Computed values

At the r2SCAN meta-GGA level, a neutral O vacancy in Ba2Ru3O10 (C2/m) shows a change in net magnetic moment per vacancy of 0.25 μ_B.
According to r2SCAN meta-GGA, a neutral silicon vacancy defect in Ti2Nb2SiC3 (P63/mmc, #194) has a change in net magnetic moment per vacancy of 0.00 μ_B.
According to r2SCAN meta-GGA, a neutral copper vacancy defect in CuAlOS (P21/c, #14) has a change in net magnetic moment per vacancy of 0.00 μ_B.
At the r2SCAN meta-GGA level, a neutral oxygen vacancy defect in ordered Sr0.25Ca0.75HfO3 (Pm, #6) shows a change in net magnetic moment per vacancy of 0.00 μ_B.
According to r2SCAN meta-GGA, a neutral cadmium vacancy defect in cadmium oxide CdO (Fm-3m, #225) has a change in net magnetic moment per vacancy of 0.00 μ_B.
According to r2SCAN meta-GGA, a neutral tellurium vacancy defect in LiBiGe3Te5 (Cm, #8) has a change in net magnetic moment per vacancy of 0.00 μ_B.
At the HSE06 hybrid DFT level, a neutral oxygen vacancy defect in ordered PbZr0.75Ti0.25O3 (I4mm, #107) shows a change in net magnetic moment per vacancy of 0.00 μ_B.
At the r2SCAN meta-GGA level, a neutral Fe vacancy in Fe2Pt3Al (P4/mmm) shows a change in net magnetic moment per vacancy of 2.8 μ_B.
According to r2SCAN meta-GGA, a neutral sulfur vacancy defect in Cu2ZnSiTe3S (Cm, #8) has a change in net magnetic moment per vacancy of 0.00 μ_B.
According to r2SCAN meta-GGA, a neutral O vacancy in NaTi2SbO6 (P4mm) has a change in net magnetic moment per vacancy of 0.00 μ_B.
At the r2SCAN meta-GGA level, a neutral O vacancy in Ba2CoWO6 (Fm-3m) shows a change in net magnetic moment per vacancy of 0.02 μ_B.
According to r2SCAN meta-GGA, a neutral oxygen vacancy defect in radium ruthenium oxide RaRuO3 (Pm-3m, #221) has a change in net magnetic moment per vacancy of 0.57 μ_B.